First-principles data

When indium gallium phosphide (InGa2P3) (space group Imm2) (-1% (001) biaxial strain) is calculated with PET-MAD-S 1.6 (machine-learned potential), the strain-induced change in total energy is 1.538 meV/atom and the average in-plane stress (tensile positive) is -1.142 GPa. When LiH (space group Fm-3m) (-1% uniaxial strain along [111]) is calculated with PET-MAD-S 1.6+D3(BJ) (machine-learned potential), the strain-induced change in total energy is 0.276 meV/atom and the tension-positive uniaxial stress is -1.135 GPa. When a nanosheet of tin platinum selenide (SnPtSe4) (under an in-plane biaxial strain of +1%) is calculated with PET-MAD-S 1.6 (machine-learned potential), the strain-induced change in total energy is 2.229 meV/atom and the average in-plane stress σ_2D (+ tensile, − compressive) is 0.844 N/m. When NaPd3 intermetallic (space group I4/mmm) ((001) plane strained biaxially by +3%, remaining dimensions unchanged) is calculated with PET-OMat-S (machine-learned potential), the strain-induced change in total energy is 17.59 meV/atom and the average in-plane stress (tensile positive) is 5.331 GPa.